When Cu$_4$PdO$_5$ [P4$_2$/m, no. 84] is calculated with r2SCAN, at 300 K with vibrations, the V(300 K) from r2SCAN with phonon contributions is 11.19 A^3/atom.